Formula	Space group	System	Theory	Result
LiCa2Pd3	R-3m	(11-23) surface	r2SCAN	surface energy 0.98 J m⁻²
Li6Mn2O7	P-1	neutral Li vacancy	r2SCAN	total magnetic moment change ΔM upon vacancy formation 1 μ_B